1. Ca4Au3Sb [#139], Va_{Ca}^{×} defect, 32-atom cell, from the pure elements: PBEsol (remark: doubtful) defect formation energy 2.11 eV
2. double perovskite K2LiAlH6, Va_{Li}^{×} defect, 40-atom cell, from the pure elements: vdW-DF2 defect formation energy 3.04 eV
3. Y10Sn3As3 [#189], Va_{Sn}^{×} defect, 32-atom cell, from the pure elements: r²SCAN defect formation energy 3.54 eV
4. La2Pd4Al3Si [P-4m2], neutral Pd vacancy (site 1 of 3), 30-atom cell, from the pure elements: r²SCAN defect formation energy 2.01 eV
5. SrAu2Al2 [#129], Al_{Au}^{×} defect (5-fold site), 40-atom cell, from the pure elements: r²SCAN (remark: doubtful) defect formation energy 1.15 eV
6. InGa4Al2As7 [#160], Al_{Ga}^{×} defect (site 4 of 4), 42-atom cell, from the pure elements: SevenNet-0 (machine-learned potential) defect formation energy -0.37 eV
7. MgSnSi2O6 [C2/c], neutral Mg-on-Sn antisite, 60-atom cell, from the pure elements: MACE-MPA-0 (machine-learned potential) defect formation energy -2.70 eV
8. Bi3O4Br [#123], Bi_{i}^{×} defect, 32-atom cell, from the pure elements: LDA (remark: doubtful: it includes the strain energy of another functional's geometry) defect formation energy 4.28 eV
9. Y2InAlN4 [Pm], neutral Y vacancy (site 1 of 2), 32-atom cell, from the pure elements: r²SCAN defect formation energy 9.79 eV
10. ZrRuSi [Cc], neutral Ru-on-Zr antisite (11-fold site), 36-atom cell, from the pure elements: r²SCAN defect formation energy 2.22 eV
11. Fe5Co4Ni [#83], Ni_{Co}^{×} defect, 30-atom cell, from the pure elements: r²SCAN (remark: doubtful: it includes the strain energy of another functional's geometry) defect formation energy 0.58 eV
12. AgMnTiS4 [Imma], neutral Ti-on-Mn antisite, 28-atom cell, from the pure elements: SevenNet-0 (machine-learned potential) defect formation energy -2.41 eV
13. Pb4Se3Te [#139], H_{i}^{×} defect, 40-atom cell, from the pure elements: vdW-DF-cx (remark: doubtful: it includes the strain energy of another functional's geometry) defect formation energy 0.95 eV
14. Zr6PdSn2 [#157], Va_{Sn}^{×} defect, 27-atom cell, from the pure elements: HSE06 (remark: doubtful: it includes the strain energy of another functional's geometry) defect formation energy 4.10 eV
15. SrYPt2Ga2 [C2/m], neutral Pt vacancy, 24-atom cell, from the pure elements: PBEsol defect formation energy 2.52 eV
16. MnRh4NiGa2 [#123], Va_{Ni}^{×} defect, 32-atom cell, from the pure elements: PBEsol defect formation energy 0.92 eV
17. Ni5ZnAl2 [#65], Va_{Ni}^{×} defect (site 3 of 3), 32-atom cell, from the pure elements: r²SCAN defect formation energy 1.54 eV
18. Au3Ag7Sn [#156], Ag_{Au}^{×} defect, 33-atom cell, from the pure elements: HSE06 (remark: doubtful: it includes the strain energy of another functional's geometry) defect formation energy 0.07 eV
19. Sc3GaAl4N8 [Cm], neutral Cu interstitial, 32-atom cell, from the pure elements: HSE06 (remark: doubtful: it includes the strain energy of another functional's geometry) defect formation energy 5.37 eV
20. MnNi2Zn [P4/mmm], neutral Ni-on-Mn antisite, 32-atom cell, from the pure elements: PBEsol (remark: doubtful: it relaxed to a cell whose proportions differ from the given one's by over 8%) defect formation energy 0.05 eV
21. CdZn2Se3 [#119], Zn_{Cd}^{×} defect, 30-atom cell, from the pure elements: PET-MAD-S 1.6 (machine-learned potential) defect formation energy -0.20 eV
22. ZrCuAl2 [#123], Zr_{Cu}^{×} defect, 32-atom cell, from the pure elements: r²SCAN defect formation energy 0.72 eV
23. Ca2AgCu4As3 [P-4m2], neutral Ca vacancy, 30-atom cell, from the pure elements: PET-MAD-S 1.6 (machine-learned potential) defect formation energy 3.48 eV
24. YNiAl4 [#11], Va_{Ni}^{×} defect, 24-atom cell, from the pure elements: optB88-vdW (remark: doubtful: it includes the strain energy of another functional's geometry) defect formation energy 1.86 eV